GGA-PBEsol gives MgBeSe2 (space group P-4m2) a shear modulus (Hill average) of 25.27 GPa, a Young's modulus (Hill average) of 66.63 GPa, a highest zone-centre vibration of the computed cell of 508.4 cm⁻¹, a Poisson's ratio (Hill average) of 0.319, a longitudinal speed of sound in a polycrystal of 5.032 km/s and a transverse speed of sound in a polycrystal of 2.596 km/s.
SevenNet-l3i5 (machine-learned potential) predicts that AgAl2Au2Sr (space group No. 164) has a shear modulus (Hill average) of 18.19 GPa, a Young's modulus (Hill average) of 49.67 GPa, an elastic constant C11 of 99.80 GPa, an elastic constant C12 of 60.92 GPa, an elastic constant C13 of 45.85 GPa and an elastic constant C33 of 67.67 GPa.
GGA-PBEsol gives CuLiNa2O2 (space group No. 139) a shear modulus (Hill average) of 30.03 GPa, a Young's modulus (Hill average) of 75.66 GPa, a Poisson's ratio (Hill average) of 0.260, a longitudinal speed of sound in a polycrystal of 5.599 km/s and a transverse speed of sound in a polycrystal of 3.189 km/s.
MACE-MPA-0 (machine-learned potential) gives AuCl3CsK3 (space group No. 221) a shear modulus (Hill average) of 6.40 GPa, a Young's modulus (Hill average) of 17.04 GPa, an elastic constant C11 of 34.01 GPa, an elastic constant C12 of 8.22 GPa, an elastic constant C44 of 3.84 GPa and a highest zone-centre vibration of the computed cell of 155.2 cm⁻¹.
HSE06 hybrid DFT gives Al5Rh3 (space group No. 187) a shear modulus (Hill average) of 29.39 GPa, a Young's modulus (Hill average) of 82.01 GPa, an elastic constant C11 of 172.9 GPa, an elastic constant C12 of 87.83 GPa, an elastic constant C13 of 104.4 GPa and an elastic constant C33 of 266.7 GPa.
GGA-PBEsol predicts that Ba4FeCoO6 (space group C2/m) has a shear modulus (Hill average) of 43.39 GPa, a Young's modulus (Hill average) of 113.4 GPa, a highest zone-centre vibration of the computed cell of 492.6 cm⁻¹, a largest spin moment on one atom of 2.401 μB, an energy of mixing from Ba2FeO3 and Ba2CoO3 in the Immm structure of -6.493 meV/atom and a Poisson's ratio (Hill average) of 0.307.
PET-OMat-S (machine-learned potential) gives CuSiZn4 (space group No. 123) a shear modulus (Hill average) of 13.98 GPa, a Young's modulus (Hill average) of 39.29 GPa, an elastic constant C11 of 91.99 GPa, an elastic constant C12 of 49.55 GPa, an elastic constant C13 of 63.61 GPa and an elastic constant C33 of 85.02 GPa.
PET-MAD-S 1.6 (machine-learned potential) gives BaGeS2 (space group No. 6) a shear modulus (Hill average) of 22.62 GPa, a Young's modulus (Hill average) of 57.63 GPa, a Poisson's ratio (Hill average) of 0.274, a longitudinal speed of sound in a polycrystal of 4.119 km/s, a transverse speed of sound in a polycrystal of 2.299 km/s and an elastic Debye temperature of 255.3 K.
MACE-MPA-0 (machine-learned potential) gives Cu2SeSnTe3Zn (space group No. 8) a shear modulus (Hill average) of 17.70 GPa, a Young's modulus (Hill average) of 46.97 GPa, a Poisson's ratio (Hill average) of 0.327, a longitudinal speed of sound in a polycrystal of 3.480 km/s, a transverse speed of sound in a polycrystal of 1.763 km/s and an elastic Debye temperature of 193.3 K.
GGA-PBEsol gives CsNaS (space group No. 166) a shear modulus (Hill average) of 6.71 GPa, a Young's modulus (Hill average) of 17.33 GPa, an elastic constant C11 of 25.61 GPa, an elastic constant C12 of 9.68 GPa and an elastic constant C13 of 12.21 GPa.
GGA-PBEsol predicts that CN2Ta5V (space group No. 156) has a shear modulus (Hill average) of 133.0 GPa, a Young's modulus (Hill average) of 343.3 GPa, an elastic constant C11 of 468.5 GPa, an elastic constant C12 of 151.7 GPa, an elastic constant C13 of 187.0 GPa and an elastic constant C33 of 469.0 GPa.
PET-MAD-S 1.6 (machine-learned potential) predicts that ordered Ba0.5Sr0.5F (space group No. 166) has a shear modulus (Hill average) of 19.63 GPa, a Young's modulus (Hill average) of 49.74 GPa, an elastic constant C11 of 62.24 GPa, an elastic constant C12 of 20.38 GPa, an elastic constant C13 of 20.64 GPa and an elastic constant C33 of 73.06 GPa.
MACE-MPA-0 (machine-learned potential) gives Mo3Nb4Pt (space group No. 47) a shear modulus (Hill average) of 79.73 GPa, a Young's modulus (Hill average) of 215.1 GPa, a Poisson's ratio (Hill average) of 0.349, a longitudinal speed of sound in a polycrystal of 5.718 km/s, a transverse speed of sound in a polycrystal of 2.755 km/s and an elastic Debye temperature of 359.4 K.
MACE-MPA-0 (machine-learned potential) gives TaRuNiCu (space group I-4m2) a shear modulus (Hill average) of 85.49 GPa, a Young's modulus (Hill average) of 228.9 GPa, an elastic constant C11 of 295.2 GPa, an elastic constant C12 of 200.8 GPa, an elastic constant C13 of 208.9 GPa and an elastic constant C33 of 301.0 GPa.
MACE-MPA-0 (machine-learned potential) predicts that AgCu2 (space group No. 194) has a shear modulus (Hill average) of 37.25 GPa, a Young's modulus (Hill average) of 100.4 GPa, an elastic constant C11 of 167.2 GPa, an elastic constant C12 of 98.72 GPa, an elastic constant C13 of 70.02 GPa and an elastic constant C33 of 180.0 GPa.
GGA-PBEsol gives TiFeTe (space group F-43m) a shear modulus (Hill average) of 80.53 GPa, a Young's modulus (Hill average) of 207.5 GPa, an elastic constant C11 of 301.3 GPa, an elastic constant C12 of 94.19 GPa and an elastic constant C44 of 68.01 GPa.
PET-OMAD-S (machine-learned potential) gives Ag2AlGaO4 (space group No. 51) a shear modulus (Hill average) of 53.55 GPa, a Young's modulus (Hill average) of 144.1 GPa, a Poisson's ratio (Hill average) of 0.345, a longitudinal speed of sound in a polycrystal of 5.762 km/s, a transverse speed of sound in a polycrystal of 2.801 km/s and an elastic Debye temperature of 415.7 K.
EAM (force field) gives W3Pt6Co2Cu (space group Cmmm) a shear modulus (Hill average) of 49.03 GPa, a Young's modulus (Hill average) of 135.9 GPa, a highest zone-centre vibration of the computed cell of 212.7 cm⁻¹, an energy of mixing from WPt2Cu and WPt2Co in the P4/mmm structure of 0.727 meV/atom, a Poisson's ratio (Hill average) of 0.386 and a longitudinal speed of sound in a polycrystal of 3.831 km/s.
r2SCAN meta-GGA gives AgBiO3 (space group C2/m) a shear modulus (Hill average) of 13.20 GPa, a Young's modulus (Hill average) of 37.59 GPa, a Poisson's ratio (Hill average) of 0.424, a longitudinal speed of sound in a polycrystal of 3.557 km/s, a transverse speed of sound in a polycrystal of 1.292 km/s and an elastic Debye temperature of 175.9 K.
PET-OMAD-S (machine-learned potential) predicts that half-Heusler BiHfIr has a shear modulus (Hill average) of 41.58 GPa, a Young's modulus (Hill average) of 112.5 GPa, an elastic constant C11 of 182.3 GPa, an elastic constant C12 of 99.98 GPa, an elastic constant C44 of 41.86 GPa and a Poisson's ratio (Hill average) of 0.353.
PET-OMat-S (machine-learned potential) predicts that As2SeTe2 (space group No. 11) has a shear modulus (Hill average) of 11.44 GPa, a Young's modulus (Hill average) of 27.39 GPa, a Poisson's ratio (Hill average) of 0.197, a longitudinal speed of sound in a polycrystal of 2.426 km/s, a transverse speed of sound in a polycrystal of 1.490 km/s and an elastic Debye temperature of 155.5 K.
PET-OMAD-S (machine-learned potential) gives Al4AsP2Sb (space group No. 38) a shear modulus (Hill average) of 34.63 GPa, a Young's modulus (Hill average) of 89.02 GPa, a Poisson's ratio (Hill average) of 0.285, a Vickers hardness (empirical estimate) of 5.230 GPa, a longitudinal speed of sound in a polycrystal of 5.903 km/s and a transverse speed of sound in a polycrystal of 3.237 km/s.
MACE-MPA-0 (machine-learned potential) gives AlFeHfIr (space group No. 216) a shear modulus (Hill average) of 96.82 GPa, a Young's modulus (Hill average) of 246.6 GPa, an elastic constant C11 of 275.9 GPa, an elastic constant C12 of 134.1 GPa, an elastic constant C44 of 119.3 GPa and a Poisson's ratio (Hill average) of 0.273.
PET-OMAD-S+D3(BJ) (machine-learned potential) gives Au3SSe3V (space group No. 160) a shear modulus (Hill average) of 18.08 GPa, a Young's modulus (Hill average) of 47.16 GPa, an elastic constant C11 of 61.47 GPa, an elastic constant C12 of 25.99 GPa, an elastic constant C13 of 31.75 GPa and an elastic constant C33 of 59.99 GPa.